Calculated properties

formula  space group  system  functional  remark  m$_{e}$* [m₀]
Al10 In1 N12 Y1  P$\bar{1}$  -  PBE  -  0.51
Ga1 In1 N3 Sc1  P3m1  -  PBEsol  -  0.37
Ag3 Se2 Tl1  C2/m  -  r2SCAN  -  0.33
Sc6AlInN8  P2  -  r2SCAN  doubtful  0.37
Cd1 Mg2 S3 Se3 Zn3  P31m  -  PBE  -  0.16
CdI2-type SnSe$_{2}$  -  isolated sheet, 1L  PBE+D3(BJ)  -  0.33
Cu4BrCl3  P-43m  -  r2SCAN  -  0.25
Ge1 La1 Nb1 O8 Si1  I$\bar{4}$m2  -  r2SCAN  doubtful  5.99
Cl6 Mg2 Zn1  C2/m  isolated sheet, 1L  LDA  -  0.48
In1 N3 Sc1 Y1  I4mm  -  PBEsol  -  0.27
Al4In2WO12  P1  -  TPSS  doubtful  2.90
S4 Te1 Zn5  I$\bar{4}$m2  -  AM05  doubtful: the pseudopotential, basis or grid may have caused an error  0.14
Bi2 Ge1 Te4  R3m  -  r2SCAN  doubtful  0.35
CsRbAgInCl6  F-43m  -  PBE+D3  -  0.27
HfZrSiGeO8  I-4  -  PBE  -  1.59
Nb1 O8 Sc2 Ta1  Immm  -  revPBE  -  0.93